Simulation summary

| Compound | Space group | Theory | Volume [Å³/atom] |
|---|---|---|---|
| MnFe3CoPd2Ni | C2/m | GGA-PBEsol | 12.2 |
| ScMg2Cu2 | P-1 | GGA-PBEsol | 18.1 |